Calculated properties

## isolated copper adatom on the (110) surface of tungsten subjected to 1.5% tensile biaxial strain
r2SCAN+rVV10 results
distance to the nearest W atom (at its lowest site): 2.49 Å
height above the clean surface's outermost atom (at its lowest site): 1.84 Å
Bader charge (at its lowest site): -0.25 e
magnitude of its Hirshfeld spin moment (at its lowest site): 0.00 μB